DFT results

- YNiCuZn (space group #160): r2SCAN meta-GGA a-axis length 4.153 Å, unit-cell parameter c 13.55 Å
- open-framework Si (Si24), Be_Si (site 2 of 3), with 4.17% beryllium: r2SCAN meta-GGA a-axis length 3.730 Å, lattice parameter b 10.74 Å, unit-cell parameter c 12.77 Å, doped-site bond distance d_avg, averaged over the 4 nearest neighbours 2.283 Å, volume change per atom -1.788 %